Simulation summary

Q: What does rVV10 give for trigonal NiPb2F6 (space group P-3) (with the lattice vectors of Sn2NiF6)?
A: The total magnetic moment per atom is 0.22 Bohr magnetons per atom.

Task: estimate the GGA-PBEsol result for Hf2VW (space group Fm-3m) (on the lattice of Nb2VW).
Answer: total magnetic moment per atom 0.48 Bohr magnetons per atom

Task: estimate the TM result for tetragonal SnZrO4 (space group I-4m2) (biaxial ε∥ = +1.6%, (001) plane).
Answer: calculated Eg 3.18 eV

Q: What does r²SCAN give for hexagonal Ir6WNb (space group P-6m2)?
A: The electron-phonon resistivity at 300 K is 14.5 uOhm cm.

Q: What does HSE06+D3 give for monoclinic AsSBr (space group P2_1/m)?
A: The lowest ω_opt(Γ) (< 0 if imaginary) is -83.55 cm⁻¹.

Task: estimate the MACE-MPA-0 (machine-learned potential) result for tetragonal HgPb4S5 (space group I4).
Answer: E_form -0.42 eV/atom

Task: estimate the GGA-PBEsol result for monoclinic Mg3Te2S (space group Cc).
Answer: bulk modulus B0 42 GPa

Task: estimate the HSE06 result for tetragonal Rh2SrB2N (space group I4/mmm) (at 10 GPa).
Answer: average volume per atom 11.8 Å³ per atom

Q: What does rVV10 give for Zr3Se2 (space group I4/mmm)?
A: The average volume per atom is 22.6 Å³ per atom.

Task: estimate the HSE06 result for MgTl2SiSe4 (space group I-42m) (-1% biaxial strain in the (001) plane).
Answer: unit-cell parameter a 8.068 Å, c-axis length 6.588 Å, mass per unit volume 6.017 g/cm³, mean nearest-neighbour (NN) spacing 2.582 Å, distance from selenium to the closest atom in its first coordination shell 2.292 Å and longest Se–neighbour distance in the first coordination sphere 2.292 Å

Q: What does GGA-PBEsol give for Cd6SeS3Te2 (space group C2) (+3.6% shear strain between [100] and [010])?
A: The energy relative to the unstrained structure is 2.403 meV per atom and the τ is 0.759 GPa.

Q: What does HSE06 give for Au3AsTe4 (space group I-42m)?
A: The average volume per atom is 30.5 Å³ per atom.

Task: estimate the PET-MAD-S 1.6 (machine-learned potential) result for tetragonal AlZnMgCuS4 (space group I-4).
Answer: VRH shear modulus G 29.77 GPa, Hill-averaged Young's modulus 78.64 GPa, highest phonon frequency at q = 0 for the cell used in the calculation 421.4 cm⁻¹, Voigt-Reuss-Hill Poisson ratio ν_VRH 0.321, polycrystalline longitudinal sound velocity 5.891 km s⁻¹ and transverse elastic wave velocity in the polycrystal 3.027 km s⁻¹

Task: estimate the r²SCAN result for tetragonal SnTiO3 (space group P4mm).
Answer: unit-cell parameter a 3.812 Å, mass per unit volume 5.391 g/cm³, mean nearest-neighbour (NN) spacing 1.954 Å and mean bond length at the Sn site for 8-fold coordination 2.593 Å

Task: estimate the GGA-PBEsol result for KAg2RhF6 (space group R-3).
Answer: calculated Eg 1.36 eV

Q: What does rVV10 give for trigonal NbZrHfTe6 (space group P3m1)?
A: The average volume per atom is 30.0 Å³ per atom.

Q: What does HSE06 give for GaIn3N4 (space group Pmn21)?
A: The average volume per atom is 14.3 Å³ per atom.

Task: estimate the PET-OMAD-S (machine-learned potential) result for tetragonal ZrSrO2Se (space group P4mm).
Answer: VRH shear modulus G 32.92 GPa, Hill-averaged Young's modulus 88.06 GPa, elastic stiffness constant C11 184.8 GPa, elastic stiffness constant C12 61.19 GPa, elastic stiffness constant C13 67.44 GPa and elastic stiffness constant C33 94.46 GPa

Q: What does optB88-vdW give for orthorhombic W5Ta (space group Cmmm)?
A: The density of electronic states g(E) within roughly 0.2 eV on either side of the Fermi level is 0.387 states/eV per atom.

Task: estimate the PBEsol0 result for monoclinic HgPdTl2I6 (space group C2/m).
Answer: calculated Eg 2.65 eV

Q: What does LDA give for trigonal CaPb2S3 (space group P-3m1)?
A: The bulk modulus B0 is 66 GPa.

Task: estimate the GGA-PBEsol result for tetragonal AlFeRh2 (space group P4/mmm).
Answer: total magnetic moment per atom 1.03 Bohr magnetons per atom

Task: estimate the GGA-PBEsol result for tetragonal Ga2MgSe4 (space group I-42m).
Answer: average electron effective mass 0.13 mₑ

Task: estimate the BEEF-vdW result for hexagonal AlScAg2O4 (space group P-6m2) (superlattice period 2 + 2).
Answer: E_form -2.13 eV/atom

Q: What does LDA give for hexagonal ZrN (space group P-62m) (remark: without LO-TO splitting)?
A: The highest optical phonon frequency at Γ is 691 cm⁻¹.

Q: What does GLLB-SC give for monoclinic ordered Cd0.25Hg0.5Zn0.25S (space group Cm) (-1.5% axial strain in the [100] direction)?
A: The calculated Eg is 1.20 eV.

Q: What does M05 give for InAlPAs (space group Pmm2)?
A: The calculated lowest direct bandgap is 2.463 eV.

Q: What does rev-vdW-DF2 give for trigonal WTaCSe2 (space group P3m1) (remark: without LO-TO splitting)?
A: The highest optical phonon frequency at Γ is 636 cm⁻¹.

Task: estimate the LDA+SOC result for β-Sn (-1% axial strain in the [001] direction).
Answer: lowest ω_opt(Γ) (< 0 if imaginary) 44.88 cm⁻¹

Task: estimate the GGA-PBEsol result for cubic SnGaCo (space group F-43m).
Answer: density of electronic states g(E) within roughly 0.2 eV on either side of the Fermi level 0.673 states/eV per atom, average band velocity magnitude at EF 5.931 10⁵ m/s, VRH shear modulus G 45.15 GPa, Hill-averaged Young's modulus 120.5 GPa, elastic stiffness constant C11 182.1 GPa and elastic stiffness constant C12 90.57 GPa

Q: What does LDA give for tetragonal TiNbSb (space group P4/nmm)?
A: The E_form is -0.30 eV/atom.

Task: estimate the PBEsol+D3(BJ)-ATM result for cubic InIrHfMg (space group F-43m) (remark: doubtful).
Answer: one-third of the trace of the high-frequency dielectric tensor 18.78 and polarization-averaged long-wavelength refractive index 4.334